| formula | expt. | method | remark | electron barrier height [eV] | hole barrier height [eV] |
|---|---|---|---|---|---|
| HfPd3 on 6H-SiC(0001) | - | r2SCAN with HSE06 band edges | this method failed its lab check | 1.18 | 1.73 |
| P-3m1 Ti2O(01-11)/I-42d CuBS2(110) stack | - | r2SCAN+rVV10 with HSE06 band edges | this method failed a lab check: a barrier's change between two metals on one substrate | 1.08 | 1.66 |
| H-terminated diamond(111)/PtAl2 interface | - | r2SCAN with HSE06 band edges | this method failed its lab check | 4.70 | 0.59 |
| Pm-3m ScPd3(100) on Pmc21 InGaN2(100) [wurtzite (11-20)] | - | r2SCAN+rVV10 with HSE06 band edges | this method failed a lab check: a barrier's change between two metals on one substrate | 0.38 | 1.21 |
| Ge(100)/Cu interface | Cu on Ge: Schottky barrier for electrons = 0.5 eV | r2SCAN with HSE06 band edges | this method failed a lab check: a barrier's change between two contacts on one III–V crystal; this method failed a lab check: a barrier's change between two nitrides or other such compounds on Si or Ge | 0.56 | 0.09 |
| R-3m Ti5Al2C3(0001)/Pmc21 ScAlN2(010) [wurtzite (10-10)] stack | - | r2SCAN+rVV10 with HSE06 band edges | this method failed a lab check: a barrier's change between two metals on one substrate | 1.49 | 2.72 |
| Si(100)/Zr3Si2 interface, with Te segregated at the interface | - | r2SCAN with HSE06 band edges | this method failed its lab check | 0.28 | 0.84 |
| Pm-3m PrMg(111)/P63/mmc InSe(0001) stack | - | r2SCAN+rVV10 with HSE06 band edges | this method failed a lab check: a barrier's change between two metals on one substrate; 4f levels left out | 0.55 | 0.57 |